Simulation summary

PBEsol on HSE06 geometries gives interstitial H (charge -1; 2.2 Å into the amorphous SiO2 from the SiO2/Hf0.5Zr0.5O2 interface nearest the channel's lower face; nearest its centre are H at 0.0 Å, Si at 1.4 Å and O at 2.4 Å) in a stack of Hf0.5Zr0.5O2/SiO2 on Si(001) (remark: atoms' shifts narrowly missed their lab check; one small model of the interface) an initial-state Si 2p binding-energy shift caused by the defect (one atom 1.4 Å from the defect's centre) of -1.00 eV, an initial-state O 1s binding-energy shift caused by the defect (one atom 2.4 Å from the defect's centre, the lower in value of 2 sorts there) of -1.35 eV, an initial-state O 1s binding-energy shift caused by the defect (one atom 2.4 Å from the defect's centre, the higher in value of 2 sorts there) of -0.81 eV, an initial-state O 1s binding-energy shift caused by the defect (one atom 2.5 Å from the defect's centre, the lower in value of 2 sorts there) of -0.33 eV, an initial-state O 1s binding-energy shift caused by the defect (one atom 2.5 Å from the defect's centre, the higher in value of 2 sorts there) of -0.26 eV and an initial-state O 1s binding-energy shift caused by the defect (one atom 2.7 Å from the defect's centre, the lower in value of 2 sorts there) of -0.52 eV.

PBEsol on HSE06 geometries predicts that an O vacancy with added H (charge +1; 0.8 Å into the amorphous SiO2 from the interface at the Si face (0001) of 4H-SiC; nearest its centre are H at 0.1 Å, Si at 1.7 Å and Si at 1.7 Å) in a stack of nitrided SiO2 layer on the basal faces of 4H-SiC (remark: atoms' shifts narrowly missed their lab check; one small model of the interface; a lower structure may be missing) has an initial-state Si 2p binding-energy shift caused by the defect (one atom 1.7 Å from the defect's centre, the lower in value of 2 sorts there) of 1.04 eV, an initial-state Si 2p binding-energy shift caused by the defect (one atom 1.7 Å from the defect's centre, the higher in value of 2 sorts there) of 1.20 eV, an initial-state O 1s binding-energy shift caused by the defect (mean over 2 atoms 2.5 Å from the defect's centre) of 1.08 eV, an initial-state N 1s binding-energy shift caused by the defect (one atom 2.7 Å from the defect's centre) of 0.99 eV, an initial-state C 1s binding-energy shift caused by the defect (mean over 2 atoms 2.8 Å from the defect's centre) of 0.79 eV and an initial-state C 1s binding-energy shift caused by the defect (one atom 2.9 Å from the defect's centre) of 0.77 eV.

PBEsol on HSE06 geometries gives an N dangling bond (backed by two Si) with O in place of the N (charge 0; 3.6 Å into the amorphous Si4O5N2 from the interface; nearest its centre are O at 0.0 Å, Si at 1.6 Å and Si at 1.6 Å) in a stack of Si4O5N2-on-silicon system with (001) substrate orientation (remark: atoms' shifts narrowly missed their lab check; one small model of the interface) an initial-state Si 2p binding-energy shift caused by the defect (one atom 3.3 Å from the defect's centre) of 0.04 eV, an initial-state O 1s binding-energy shift caused by the defect (one atom 3.3 Å from the defect's centre) of -0.03 eV, an initial-state Si 2p binding-energy shift caused by the defect (one atom 3.4 Å from the defect's centre) of 0.02 eV, an initial-state O 1s binding-energy shift caused by the defect (one atom 3.4 Å from the defect's centre) of 0.01 eV, an initial-state Si 2p binding-energy shift caused by the defect (one atom 3.5 Å from the defect's centre) of 0.05 eV and an initial-state O 1s binding-energy shift caused by the defect (one atom 3.5 Å from the defect's centre) of -0.17 eV.

PBEsol on HSE06 geometries predicts that B on Si's site with added H (charge 0; 3.5 Å into the Si from the interface; nearest its centre are B at 0.7 Å, H at 0.7 Å and Si at 2.3 Å) in a stack of SiO2-on-silicon system with (001) substrate orientation (remark: atoms' shifts narrowly missed their lab check; one small model of the interface) has an initial-state Si 2p binding-energy shift caused by the defect (mean over 3 atoms 2.3 Å from the defect's centre, the lower in value of 2 sorts there) of -0.09 eV, an initial-state Si 2p binding-energy shift caused by the defect (one atom 2.3 Å from the defect's centre, the higher in value of 2 sorts there) of 0.63 eV, an initial-state Si 2p binding-energy shift caused by the defect (one atom 3.5 Å from the defect's centre) of 0.11 eV, an initial-state O 1s binding-energy shift caused by the defect (one atom 3.6 Å from the defect's centre) of 0.07 eV, an initial-state Si 2p binding-energy shift caused by the defect (one atom 3.7 Å from the defect's centre, the lower in value of 2 sorts there) of -0.04 eV and an initial-state Si 2p binding-energy shift caused by the defect (one atom 3.7 Å from the defect's centre, the higher in value of 2 sorts there) of 0.08 eV.